Simulation summary

According to GGA-PBEsol, TaPt3 (Pm-3m) has a lowest optical phonon at the zone centre (negative if imaginary) of 103.9 cm⁻¹. According to vdW-DF-cx, 1T-manganese ditelluride has a lowest optical phonon at the zone centre (negative if imaginary) of 93.88 cm⁻¹.